Q: What does rSCAN give for rhombohedral BiFeO3 (R3c)?
A: The maximum local spin moment is 3.935 Bohr magnetons.
In the lab, BiFeO3 (R3c) shows an ordered moment of 3.8 μB (for Fe, approximate).

Task: estimate the r2SCAN+rVV10 result for a freestanding sheet of As1 Mn2 P1 S6.
Answer: maximum local spin moment 2.103 Bohr magnetons

Q: What does DFT-HSE06 give for Co1 Mg3 O4 (Pm)?
A: The maximum local spin moment is 2.471 Bohr magnetons.

Task: estimate the DFT-PBEsol result for Cd2MnTe3 (Cm) (+3% uniaxial strain along [010]).
Answer: maximum local spin moment 4.025 Bohr magnetons, energy difference ΔE with respect to the unstrained lattice 3.401 meV atom⁻¹ and σ (uniaxial, tension positive) 1.163 GPa

Q: What does DFT-PBEsol give for a freestanding sheet of I6 Ni1 Ru1 (remark: doubtful)?
A: The maximum local spin moment is 0.503 Bohr magnetons.

Task: estimate the AM05 result for LiSrTiH6 (F-43m) (-2% uniaxial strain along [111]).
Answer: maximum local spin moment 0.779 Bohr magnetons

Q: What does DFT (LDA) give for ordered Na0.5Li0.5FeF3 (Amm2) (-1% uniaxial deformation along [001])?
A: The maximum local spin moment is 3.637 Bohr magnetons.

Task: estimate the DFT (LDA) result for Ca1 Cu1 O12 V4 (P-1) (+0.75% equibiaxial strain in (001)).
Answer: maximum local spin moment 0.000 Bohr magnetons